10H-SZn ((11-20) biaxial strain, ε = -1.5%) was studied in r²SCAN, where its lattice constant c equals 30.67 Å, its density equals 4.207 g/cm³, its mean distance to the nearest neighbour equals 2.315 Å, its shortest distance from S to its first shell of neighbours equals 2.314 Å, its longest distance from S to its first shell of neighbours equals 2.327 Å and its strain normal to the (11-20) plane equals 1.292 %. As measured, unstrained SZn (phase not stated) has a density of 4 g/cm³ (pigment). As measured, unstrained SZn (wurtzite 10H, P63mc) has a = 3.824, c = 31.2 Å.
BiS4Sb3Se2 [Cm, monoclinic] was studied in rVV10, where its calculated band gap equals 0.25 eV.
Within PBEsol, NbRhTa2 [P4/mmm, tetragonal] is found to have a lowest optical phonon at the zone centre (negative if imaginary) of 98.74 cm⁻¹.
Within LAK, CuNZr2 [R-3m, rhombohedral] is found to have a density of states within about 0.2 eV of the Fermi level of 0.372 states/eV per atom and a mean Fermi velocity of 4.286 10⁵ m/s.
Within SevenNet-0 (machine-learned potential), Zr2PtAl3 [P3m1] (on the lattice of Ti2PtAl3) is found to have a lowest optical phonon at the zone centre (negative if imaginary) of 46.14 cm⁻¹.
Within PBEsol, Br6CsLi2Sc [R-3, rhombohedral] is found to have a lowest optical phonon at the zone centre (negative if imaginary) of 32.99 cm⁻¹, a mean electronic relative permittivity of 3.071, a long-wavelength refractive index (mean over directions) of 1.752 and a birefringence (extraordinary less ordinary index) of -0.143.
Within r²SCAN, Na2LaAgI6 [P-3m1] (remark: without LO-TO splitting) is found to have a highest zone-center phonon of 159 cm-1.
Within PBEsol+U, F6K2MnV [Fm-3m, cubic] is found to have a calculated band gap of 2.32 eV.
Within LDA, Ba3O8V2 [R-3m, rhombohedral] (+1.5% strain applied along the [1-100] axis) is found to have a calculated smallest direct gap of 3.873 eV. As measured, unstrained Ba3O8V2 (rhombohedral, R-3m) has an optical gap of 4.0 eV (fundamental absorption boundary, optical absorption).
AgCuRhTa [F-43m, cubic] was studied in HSE06, where its calculated band gap equals 0.00 eV.
Within PBEsol, LaTaAs2 [R-3m] is found to have a density of states within about 0.2 eV of the Fermi level of 0.397 states/eV per atom, a mean Fermi velocity of 4.206 10⁵ m/s, a shear modulus (Hill average) of 54.93 GPa, a Young's modulus (Hill average) of 141.9 GPa, an elastic constant C11 of 180.8 GPa and an elastic constant C12 of 63.22 GPa.
BaBiO6SrV [R3, rhombohedral] was studied in HSE06, where its volume equals 15.0 Å³/atom.
Al2La2O2SSe3 [Pmc2_1, orthorhombic] was studied in SevenNet-0 (machine-learned potential), where its formation energy equals -2.12 eV/atom.
Co2PdPt5 [I4/mmm, tetragonal] (+1.2% strain applied along the [001] axis) was studied in r²SCAN (remark: without LO-TO splitting), where its highest zone-center phonon equals 233 cm-1.
Within PBEsol, NiPdSi2 [Cm, monoclinic] is found to have a volume of 12.8 Å³/atom.
BaS3 [Aea2] was studied in PBEsol, where its formation energy equals -1.12 eV/atom.
CuTa5 [C2/m, monoclinic] was studied in PBEsol (remark: without LO-TO splitting), where its highest zone-center phonon equals 184 cm-1.
Within SevenNet-0 (machine-learned potential), B2Lu2O4SSe [Cm, monoclinic] is found to have a formation energy of -2.53 eV/atom.
Within evGW0@r²SCAN, BaSe4Sn2Sr [P2/m, monoclinic] is found to have a calculated band gap of 1.64 eV.
AlC2Nb4Si [P-6m2, hexagonal] was studied in rSCAN, where its density of states within about 0.2 eV of the Fermi level equals 0.321 states/eV per atom.
YScIn2N4 [C2/m] (-1.2% biaxial strain in the (001) plane) was studied in PBEsol, where its static dielectric constant equals 46.3.
Within MACE-MPA-0 (machine-learned potential), FOTb [P4/nmm, tetragonal] is found to have a volume of 12.0 Å³/atom.
CaSe3 [Pc, monoclinic] was studied in PBEsol (remark: without LO-TO splitting), where its highest zone-center phonon equals 246 cm-1.
Within PBEsol, SrPtGa2 [R-3m] is found to have a density of states within about 0.2 eV of the Fermi level of 0.761 states/eV per atom, a mean Fermi velocity of 4.404 10⁵ m/s, a shear modulus (Hill average) of 30.43 GPa, a Young's modulus (Hill average) of 79.64 GPa, an elastic constant C11 of 160.3 GPa and an elastic constant C12 of 70.95 GPa.